First-principles data

DFT-r2SCAN gives the (100) surface of tetragonal LaAuZn$_2$Ge (space group I4mm, tetragonal) (6.3 Å thin film) a calculated band gap of 0.00 eV.

vdW-DF predicts that the (100) surface of tetragonal MgRh$_2$Ni (space group I$\bar{4}$m2, tetragonal) (5.6 Å thin film) has a calculated band gap of 0.00 eV.